First-principles data

formula	space group	theory	mean energy for a set of vacant lattice sites [eV]
Zr5Al13Ge2	I4/m	r2SCAN	1.71
Th5Si3	P6_3/mcm	r2SCAN	1.79
YGe	Pnma	PBEsol	2.07
ScGe2	Cmcm	r2SCAN	1.43